Simulation summary

Compound & Space group & Theory & Result \\
\hline
Mn$_{2}$CuZn$_{9}$ & P$\bar{1}$ & r²SCAN & volume 14 Å³/atom \\
Rb$_{3}$NaU$_{3}$Se$_{8}$ & C2/m & r2SCAN+rVV10 & electrons per atom (filled shells, Rb 4p) 6.0; band centre from the valence band top (filled shells, Rb 4p) -11.45 eV; electrons per atom (filled shells, U 6d) 2.3; electrons per atom (filled shells, U 5f) 2.9; band centre from the valence band top (filled shells, U 5f) -0.87 eV; electrons per atom (filled shells, Se 4p) 4.6 \\
LaMoO$_{4}$Cl & C2/m & r2SCAN shifted to the HSE06 gap & refractive index at long wavelengths 1.91; electronic permittivity 3.64; refractive index at 589 nm 1.95; birefringence at long wavelengths 0.114; birefringence at 589 nm 0.125; Abbe number 29 \\
La$_{2}$Pt$_{4}$Ge$_{3}$P & P$\bar{4}$m2 & r²SCAN & mean Bader basin volume (La) 20.8 Å³; mean Bader basin volume (Pt) 22.0 Å³; mean Bader basin volume (Ge) 15.4 Å³; mean Bader basin volume (P) 16.1 Å³ \\
Sr$_{2}$RuIrSi$_{2}$ & P$\bar{4}$m2 & r²SCAN & plasma frequency 2.97 eV; rms Fermi velocity 4.56 ×10⁵ m/s; resistivity times mean free path 26.8 ×10⁻¹⁶ Ω m²; lowest plasma frequency 2.83 eV; highest plasma frequency 3.24 eV; resistivity times mean free path along best axis 23.7 ×10⁻¹⁶ Ω m² \\
KTlCrO$_{4}$ & Cmcm & r2SCAN shifted to the HSE06 gap & refractive index at long wavelengths 2.07; electronic permittivity 4.29; refractive index at 589 nm 2.21; birefringence at long wavelengths 0.052; birefringence at 589 nm 0.098; Abbe number 8.2 \\
Ni$_{3}$Pt & Pmm2 & r²SCAN & density 12.8 g/cm³ \\
Y$_{2}$CuAu$_{3}$ & P4mm & r²SCAN & states at Fermi level with spin-orbit coupling 0.35 per eV per atom \\
C$_{18}$H$_{24}$FeN$_{14}$O$_{6}$ & R$\bar{3}$ & r2SCAN+rVV10 & formation energy -0.2 eV/atom \\
Mg$_{2}$CoSn$_{2}$ & C2/c & r²SCAN & mean Bader charge (Mg) 1.50 e; mean Bader charge (Co) -1.04 e; mean Bader charge (Sn) -0.98 e \\
ordered MgTe$_{0.8}$S$_{0.2}$ & P3m1 & r2SCAN+rVV10 & volume 31 Å³/atom \\
Y$_{2}$PdZn & Fm$\bar{3}$m & r²SCAN & shear modulus 32.3 GPa; Young's modulus 85.5 GPa; Poisson ratio 0.32; density 6.60 g/cm³; hydrostatic bulk modulus 80.5 GPa; universal anisotropy index 0.00 \\
Rb$_{2}$SF$_{6}$ & Fm$\bar{3}$m & r²SCAN & volume 17 Å³/atom \\
SrIr4Zn8 & I4/mmm & r²SCAN & electrons per atom (filled shells, Ir 5d) 8.6; band centre from the Fermi level (filled shells, Ir 5d) -2.62 eV; electrons per atom (filled shells, Zn 3d) 10; band centre from the Fermi level (filled shells, Zn 3d) -7.43 eV \\
Na$_{3}$Cr$_{3}$SnS$_{8}$ & R$\bar{3}$m & r²SCAN & electrons per atom (filled shells, Cr 3d) 4.6; band centre from the valence band top (filled shells, Cr 3d) -1.76 eV; electrons per atom (filled shells, Sn 5s) 1.2; band centre from the valence band top (filled shells, Sn 5s) -7.72 eV; electrons per atom (filled shells, Sn 5p) 2.0; electrons per atom (filled shells, S 3p) 4.8 \\
BaLaIrO$_{6}$ & P312 & HSE & theoretical least direct gap 0.44 eV \\